First-principles data

At the HLE17 level, Ag3PSe4(100) [Pmn2_1] (7.8 Å thin film) shows an ionization potential (IP) of 6.79 eV.
At the HSE level, neutral V_Sn in a sheet of Sn2PtS6 (27-atom simulation cell) shows an ionization potential (IP) of 6.26 eV.
At the SG4 level, SrCu2SiS4(100) [I-42m] (15.3 Å thin film) shows an ionization potential (IP) of 4.66 eV.
According to HSE, monoclinic aluminum orthoniobate(110) (10.7 Å thin film) has an ionization potential (IP) of 8.13 eV.
According to HSE, RbScTe2(11-20) [R-3m] (8.5 Å thin film) has an ionization potential (IP) of 4.73 eV.
At the HSE level, Cd2HgS2Te(100) [I-4m2] (6.5 Å thin film) shows an ionization potential (IP) of 5.68 eV.
At the HSEsol level, Ba2Ca2SbBiS(100) [I4mm] (5.2 Å thin film) shows an ionization potential (IP) of 3.33 eV.
At the GGA-PBEsol level, CsAlSe2(110) [Ama2] (13.8 Å thin film) shows an ionization potential (IP) of 5.03 eV.
According to r²SCAN, a neutral Pd vacancy in a sheet of PdSeO3 (40-atom cell) has an ionization potential (IP) of 5.82 eV.
At the rVV10 level, an ultrathin sheet of CuS2C2O6F6 [P-1] (2 ML) shows an ionization potential (IP) of 6.87 eV.
According to r²SCAN, Rb2PdF6(111) [Fm-3m] (14.8 Å thin film) has an ionization potential (IP) of 7.40 eV.
At the HSE level, InAlAsSb(11-20) [P3m1] (6.5 Å thin film) shows an ionization potential (IP) of 5.43 eV.